DFT results

formula  case  theory  remark  base-10 logarithm of the uptake rate on Cu(111) relative to SiOCH at 150 °C  base-10 logarithm of the uptake rate on Cu(111) relative to SiOCH at 250 °C  base-10 logarithm of the uptake rate on Cu(111) relative to SiOCH at 350 °C
bare Cu(111) vs. methylated amorphous SiO2 standing in for SiOCH, σ(Si-CH3) = 2.8 nm⁻², σ(OH) = 1.4 nm⁻²  initial uptake of RuO4 with no inhibitor, precursor supplied at 10 Pa  transition-state theory on optB88-vdW//r²SCAN+rVV10 (no better than guessing on published processes)  r2SCAN+rVV10 missed its lab check on sticking probabilities; first steps on ideal surfaces, not a film's selectivity; one patch of a glass that a learned potential made; the slab may have a lower form; this approach missed its lab check on selectivity; uptake on Cu(111) may be too high; uptake on SiOCH may be too low  12.0  10.5  9.5